Calculated properties

1. gallium substituting for hafnium near the interface of amorphous HfO2 on amorphous In3GaZn2O8, distance to interface 2 = 2.0 Å, in a-HfO2, O coordination number 7: HSE (remark: one site in one model; involves a charge at which the stack's own anions bond to each other; this method missed its lab check) transition level above valence band of amorphous In3GaZn2O8 (+1/-1) 1.34 eV, transition level below conduction band of amorphous In3GaZn2O8 (+1/-1) 0.92 eV, transition level above valence band of amorphous HfO2 (+1/-1) 1.29 eV, transition level below conduction band of amorphous HfO2 (+1/-1) 4.27 eV